Computed values

CaMg4Ge2 (P42/mnm)
functional: DFT-r2SCAN
bare Drude plasma energy: 2.96 eV
smallest principal Drude plasma energy ħω_p: 2.61 eV
lowest plasmon excitation energy: 12.88 eV
fraction of incident sunlight absorbed by an opaque specimen: 45 %
VLT (10 nm film): 16 %
spectral extent of optical hyperbolicity: 0.00 eV

WMoNi4 (Pmmm)
functional: DFT-r2SCAN
bare Drude plasma energy: 5.22 eV
smallest principal Drude plasma energy ħω_p: 3.68 eV
lowest plasmon excitation energy: 14.42 eV
fraction of incident sunlight absorbed by an opaque specimen: 37 %
VLT (10 nm film): 12 %
spectral extent of optical hyperbolicity: 0.00 eV